orthorhombic HoScO₃ in Pnma, (001) slab | r2SCAN | surface formation energy: 1.53 J/m^2
Hf14ZrTcO32 in P1 | r2SCAN (remark: the magnetic order is undecided) | magnetic moment: 0.06 μB per atom
wurtzite InP in P63mc, interstitial Hg | the study of a defect (r2SCAN+rVV10, against HSE06's band edges) | ΔE_f of the defect at midgap under optimal growth conditions for its formation: 2.38 eV | ΔE_f of the interstitial (E_F at mid-gap, μ of the pure element): 2.38 eV
Cd3Te2S in P3m1 | G0W0 with spin-orbit coupling | computed E_gap: 0.97 eV
Bi3SbO7 in P-1, (100) surface, against: water | band alignment (HSE06, as a correction to r2SCAN+rVV10) (remark: from the mean of two faces 1.4 eV apart) | height of the HSE06 conduction band edge above the water reduction level at pH 7: 1.61 eV | HSE06 driving force for water oxidation at pH 7: 0.75 eV | lower of the HSE06 driving forces for hydrogen and oxygen evolution at pH 7: 0.75 eV
tetragonal Ti₂AuBe₂ in P4/mbm, (211) slab | PBEsol | surface formation energy: 2.47 J/m^2
NaSrTa2O6 in Cmmm | r2SCAN+rVV10 | crystal elongation from the Wulff construction: 1.04 | equilibrium morphology flatness: 1.06 | dominant facet family's share of the equilibrium crystal shape (ECS) area: 20 % | area-weighted mean surface energy from the Wulff construction: 1.515 J/m^2 | E_f of a 5 nm nanoparticle: -2.936 eV atom⁻¹ | sphericity (Wulff construction): 0.95
tetragonal Mn₂Fe₅Al in I4/mmm, vacancy: Fe1 | two-component LDA | share of the positron within 2 Å of the missing Fe1: 75 %
triclinic Ag₁₆Cu₈NiO₄(PO₄)₇ in P1 | r2SCAN (remark: the magnetic order is undecided) | magnetic moment: 0.08 μB per atom
rhombohedral CaNiF₆ in R3̄, (011̄2) slab, spin polarization neglected | r2SCAN | surface formation energy: 0.37 J/m^2
tetragonal Dy₅Co₂Ru in I4/mcm | r2SCAN | shear modulus: 21 GPa | Young modulus: 58 GPa
tetragonal CaAg₄Zn₇In₄Te₁₆ in I4̄, spin polarization neglected | HSEsol | computed E_gap: 1.54 eV
triclinic InSe₃ in P1, (010) slab | r2SCAN+rVV10 | surface formation energy: 0.16 J/m^2
orthorhombic KNd₂AgS₄ in Cmcm | r2SCAN+rVV10 | effective hole mass m_h* along the direction of smallest mass: 0.38 mₑ | effective hole mass m_h* along the direction of largest mass: 4.19 mₑ | energy separation between the VBM and the opposite-spin valence band edge: 0.00 eV | energy separation between the highest and second-highest valence bands at the VBM k-point: 0.15 eV
Si28C3As in I-43m | B3LYP | magnetic moment: 0.00 μB per atom
orthorhombic Ta₄Ga₂N in Pbam | r2SCAN | cell volume per atom: 15.4 A^3/atom